Computed values

- Ga2PSb in R3m, +2.4% biaxial strain in the (0001) plane, other dimensions held: DFT (LDA) energy relative to the unstrained cell 13.20 meV/atom, mean in-plane stress, positive in tension 3.473 GPa
- Ba3In2O6 in I4/mmm, (110) plane strained biaxially by +1%: DFT-r2SCAN energy relative to the unstrained cell 2.134 meV/atom, mean in-plane stress, positive in tension 1.935 GPa
- Ba2CaZn3O3S3 in R3, (0001) plane strained biaxially by -3%: DFT-r2SCAN energy relative to the unstrained cell 15.11 meV/atom, mean in-plane stress, positive in tension -4.194 GPa
- ZnMg3S3Se in R3m, (11-20) plane strained biaxially by +1.5%: DFT-PBEsol energy relative to the unstrained cell 3.108 meV/atom, mean in-plane stress, positive in tension 1.478 GPa
- akimotoite (MgSiO3), +1.5% axial strain along [1-100] at fixed cross-section: DFT-r2SCAN energy relative to the unstrained cell 2.786 meV/atom, uniaxial stress, positive in tension 6.704 GPa
- NaInSnF6 in P312, +1% biaxial strain parallel to (0001), zero out-of-plane strain: DFT-PBEsol energy relative to the unstrained cell 0.745 meV/atom, mean in-plane stress, positive in tension 0.645 GPa
- orthorhombic SiS2 in Ibam, [100] axis strained uniaxially by -3%: optPBE-vdW energy relative to the unstrained cell 0.575 meV/atom, uniaxial stress, positive in tension -0.202 GPa
- Lu2OSeF2 in R-3m, +2% biaxial strain in the (11-20) plane: r2SCAN+SOC energy relative to the unstrained cell 6.875 meV/atom, mean in-plane stress, positive in tension 3.542 GPa
- AgSn2 in Fm-3m, (111) plane strained biaxially by -0.8%: DFT-r2SCAN energy relative to the unstrained cell -0.262 meV/atom, mean in-plane stress, positive in tension 0.392 GPa
- ZrTe2S6 in C2/m, (001) plane strained biaxially by -2%: rVV10 energy relative to the unstrained cell 4.672 meV/atom, mean in-plane stress, positive in tension -1.565 GPa
- LiTlS in P3m1, +2.25% shear deformation between [0001] and [1-100]: r2SCAN+D4 energy relative to the unstrained cell 0.151 meV/atom, shear stress 0.095 GPa
- ZrNi2Si2 in I4/mmm, +2.4% biaxial strain in the (001) plane: SevenNet-l3i5 (machine-learned potential) energy relative to the unstrained cell 8.896 meV/atom, mean in-plane stress, positive in tension 4.123 GPa
- MgGaAlSeS2Te in P1, +1.6% biaxial strain parallel to (001), zero out-of-plane strain: DFT-PBEsol energy relative to the unstrained cell 3.174 meV/atom, mean in-plane stress, positive in tension 1.232 GPa
- In3GaP3As in Amm2, +3% biaxial strain parallel to (001), zero out-of-plane strain: DFT-PBEsol energy relative to the unstrained cell 19.23 meV/atom, mean in-plane stress, positive in tension 3.881 GPa
- anatase HfO2, [001] axis strained uniaxially by -2%: DFT-r2SCAN energy relative to the unstrained cell 2.840 meV/atom, uniaxial stress, positive in tension -3.119 GPa
- MgAg2SnTe4 in I-4, [100] axis strained uniaxially by +2.4%: MACE-MPA-0 (machine-learned potential) energy relative to the unstrained cell 1.052 meV/atom, uniaxial stress, positive in tension 0.418 GPa